1. structurally distorted (100)-oriented cubic TaN with a bare surface, surface Ta atom (bonded to H and 5 N; 0.6 Å below the adsorbate-free surface's top heavy atom; one of 3 alike) beside intact adsorbed SiH3(NiPr2), adsorbate coverage of 0.65 per nm²: RPBE ΔSCF on r2SCAN+rVV10 geometries (remark: its lab check passed, but had no case like this; the thin slab distorts; the surface is metastable, as it has a lower form; the slab is probably too thin, so it may be 0.4 eV off; at best metastable, as a reacted form is lower) XPS chemical shift of Ta 4f7/2 from the substrate component -0.30 eV